Computed values

gas-phase dissociation Ni(MeCp)F⁺ → Ni(MeCp) + F⁺ by ωB97M-V//ωB97X-D3(BJ) (remark: not checked against measurements; spin-contaminated) => dissociation energy at 0 K 14.30 eV
gas-phase dissociation BiPh⁻ → Bi + Ph⁻ by ωB97M-V//ωB97X-D3(BJ) (remark: not checked against measurements) => dissociation energy at 0 K 2.56 eV